{"formula": "triclinic RbSnS₃", "sg": "P1̄, #2", "xc": "AFQMC on cohesion (against r²SCAN+rVV10)", "cohesive energy correction ΔE_coh from AFQMC [eV per atom]": -0.05}
{"formula": "NaCaMgAlSi4O12", "sg": "C2", "case": "(110) surface", "xc": "r2SCAN", "remark": "may be polar", "surface energy [J/m²]": 1.25}
{"formula": "(310) tetragonal Zr₄Ir surface", "sg": "I4/m, #87", "xc": "r²SCAN+rVV10", "surface energy [J/m²]": 1.90}
{"formula": "orthorhombic ErHf₂Sn", "sg": "Cmcm, #63", "xc": "r2SCAN", "modulus of rigidity [GPa]": 41, "elastic modulus (E) [GPa]": 106}
{"formula": "monoclinic AsTe₂", "sg": "C2/m, #12", "xc": "vdW-DF-cx", "volume [Å3/atom]": 28.2}
{"formula": "margarite-2M1 (CaAl₄Si₂O₁₀(OH)₂)", "xc": "r2SCAN", "K_0 [GPa]": 112}
{"formula": "orthorhombic CuCrTeO₆", "sg": "Pnn2, #34", "xc": "r2SCAN", "ΔE_f [eV per atom]": -1.34}
{"formula": "thortveitite-type manganese(II) diarsenate", "xc": "r²SCAN+U", "largest atom-resolved magnetic moment [μ_B]": 4.24, "saturation magnetisation μ_0M_s [T]": 0.00, "energy by which FM order is favored over the best competing order [meV per magnetic atom]": -5}
{"formula": "cubic Rb₃SeF", "sg": "Pm3̄m, #221", "xc": "r²SCAN+rVV10", "K_0 [GPa]": 25}
{"formula": "triclinic MgV₄O₁₀", "sg": "P1̄, #2", "xc": "DFT (HSE06)", "bandgap of the HSE06 calculation used as input to G0W0 [eV]": 2.60}
{"formula": "ScMnPt6", "sg": "P4/mmm", "xc": "r2SCAN", "ΔE_f [eV per atom]": -0.81}
{"formula": "(011̄3) trigonal BiInTe surface", "sg": "P3̄m1, #164", "xc": "r²SCAN+rVV10", "work function Φ [eV]": 3.96}